compound  symmetry  method  mean bond length between the Pb site and its 4 nearest neighbours [Å]
PbSi$_3$Ge$_4$  #6  DFT (r2SCAN)  2.633
Zn$_2$Pb$_2$SeS$_3$  #6  hybrid DFT (HSE06)  2.932